Simulation summary

At the r2SCAN+D3(BJ)-ATM level, vanadium at the tantalum position (site 2 of 2) in 4Hb-tantalum diselenide (25% V doping) shows a D(E) averaged from about 0.4 eV below to about 0.4 eV above E_F of 0.415 states/eV per atom and a highest spin moment of any atom of 1.278 μB.
At the PBEsol level, a neutral vacancy on the platinum sublattice (site 2 of 5) in Mg₃ScPt₁₂ in P4/mmm, #123 (calculated in a cell of 32 atoms) shows a D(E) averaged from about 0.4 eV below to about 0.4 eV above E_F of 0.754 states/eV per atom.
At the HSE06 level, oxygen at the carbon position (site 2 of 3) in Ti₄W₄C₅ in R3m, #160 (1 of 10 replaced) shows a D(E) averaged from about 0.4 eV below to about 0.4 eV above E_F of 0.360 states/eV per atom.
At the r2SCAN+rVV10 level, cobalt at the iron position (site 4 of 5) in MnFe₅Ni in R3m, #160 (5% Co doping) shows a D(E) averaged from about 0.4 eV below to about 0.4 eV above E_F of 0.820 states/eV per atom, an electron spin polarization in an energy window around E_F of -61.00 %, a total spin moment m_s of the cell of 71.83 μB and a highest spin moment of any atom of 3.380 μB.
At the r²SCAN level, SrNi2Zn3 in Cmcm shows a D(E) averaged from about 0.4 eV below to about 0.4 eV above E_F of 0.497 states/eV per atom.
At the HSE06 level, indium at the zirconium position (12-fold site) in Zr₅Te₄ in I4/m, #87 (1 of 15 replaced) shows a D(E) averaged from about 0.4 eV below to about 0.4 eV above E_F of 0.435 states/eV per atom.
At the PBEsol level, aluminum at the magnesium position (next to 8 Au and 6 Mg) in Mg₄YAu₅ in P4/mmm, #123 (1 of 16 replaced) shows a D(E) averaged from about 0.4 eV below to about 0.4 eV above E_F of 0.380 states/eV per atom.
At the HSE06 level, MgTiZn2 in P4/mmm shows a D(E) averaged from about 0.4 eV below to about 0.4 eV above E_F of 0.403 states/eV per atom.
At the HSE06 level, a neutral zinc-on-copper antisite (site 2 of 6) in ordered Mg₀.₇₅Zn₀.₂₅Cu₂ in Cm, #8 (calculated in a cell of 36 atoms) shows a D(E) averaged from about 0.4 eV below to about 0.4 eV above E_F of 0.300 states/eV per atom.
At the rev-vdW-DF2 level, HfPdNiAl in P-3m1, #164 shows a D(E) averaged from about 0.4 eV below to about 0.4 eV above E_F of 0.524 states/eV per atom.
According to HSE06, CrWN₂ in Cm, #8 has a D(E) averaged from about 0.4 eV below to about 0.4 eV above E_F of 0.214 states/eV per atom and a highest spin moment of any atom of 2.929 μB.
According to PBEsol, Fe substituting for Pt in L12 Pt3Ag in Pm-3m (1 in 24) has a D(E) averaged from about 0.4 eV below to about 0.4 eV above E_F of 0.864 states/eV per atom, an electron spin polarization in an energy window around E_F of -1.66 %, a total spin moment m_s of the cell of 3.893 μB and a highest spin moment of any atom of 3.188 μB.
According to MS1, NbPd12Al3 in P4/mmm has a D(E) averaged from about 0.4 eV below to about 0.4 eV above E_F of 0.537 states/eV per atom.
At the r2SCAN+SOC level, yttrium at the titanium position in Cu3Au-type TiPt₃ (1 of 8 replaced) shows a D(E) averaged from about 0.4 eV below to about 0.4 eV above E_F of 0.444 states/eV per atom.
At the r2SCAN+SOC level, Sr₃ZrAl₂O₉ in P-3m1, #164 shows a D(E) averaged from about 0.4 eV below to about 0.4 eV above E_F of 0.541 states/eV per atom.
At the LDA level, Mg₂Ag₃In in Cmmm, #65 shows a D(E) averaged from about 0.4 eV below to about 0.4 eV above E_F of 0.253 states/eV per atom.